First-principles data

Formula; Theory; Formation energy relative to the atom in crystalline Si [eV]; Energy change in the hop [eV]
Pb migration along the Si⁰–Si³⁺–O path at the Si(001)/SiO2 interface (model A, entry 37, Si–Si = 2.33 Å, Si–O–Si = 143°); PET-MAD (a learned potential); 3.06; 1.25